First-principles data

When the (010) surface plane of Au4Sn2Bi3 (C2/m, monoclinic) (8.4 Å film) is calculated with PET-OMat-S (machine-learned potential), the surface formation energy is 0.42 J/m^2.
We ran optPBE-vdW on the (100) surface of Nb8Mn (I4/mmm) (4.8 Å film) (remark: doubtful: it includes the strain energy of another functional's geometry) and found that its surface formation energy is 2.43 J/m^2.
We ran DFT-LDA on the (101) surface plane of WGe2 (I4/mmm, tetragonal) (12.3 Å film) (remark: doubtful: it includes the strain energy of another functional's geometry) and found that its surface formation energy is 1.82 J/m^2.
When the (110) surface of VMnFeGa (F-43m) (6.0 Å film) is calculated with PET-OMat-S (machine-learned potential), the surface formation energy is 2.12 J/m^2.
We ran r2SCAN meta-GGA on the (010) surface of IrPTe (Pca21) (12.1 Å film) and found that its surface formation energy is 0.83 J/m^2.
When the (110) surface plane of PtAu (P4/nmm, tetragonal) (7.9 Å film) is calculated with DFT (PBEsol), the surface formation energy is 1.73 J/m^2.
When the (11-20) surface of IrRh2Pt (R-3m) (12.2 Å film) is calculated with mBEEF (remark: doubtful: it includes the strain energy of another functional's geometry), the surface formation energy is 2.52 J/m^2.
We ran HSEsol on the (001) surface plane of ZrPtGe (Pnma, orthorhombic) (15.3 Å film) (remark: doubtful: it includes the strain energy of another functional's geometry) and found that its surface formation energy is 2.62 J/m^2.